Computed values

amorphous In-Ga-Zn oxide (In:Ga:Zn = 4:1:1), In atom (neighbours O at 2.05, 2.06, 2.06 and 2.32 Å; H at 2.35 Å; nearest metal Ga at 3.15 Å; 2.35 Å from the defect) at an O vacancy holding one H (charge 0; as H on metal; the missing O was bonded to 3 In and 1 Ga; nearest metals In at 2.1 Å, In at 2.4 Å, Ga at 2.6 Å, In at 3.0 Å and In at 3.0 Å) / LAK on r2SCAN geometries (remark: not checked against measurements; a learned potential made the glass; the isotropic part lacks core polarization; this form is never the stable one in HSE06) / ¹¹⁵In isotropic hyperfine coupling constant: 254 MHz / ¹¹⁵In hyperfine interaction along the principal axis of weakest coupling: 212 MHz / intermediate-magnitude principal value of the ¹¹⁵In hyperfine tensor: 216 MHz / A_max(¹¹⁵In) (hyperfine principal value of largest magnitude): 335 MHz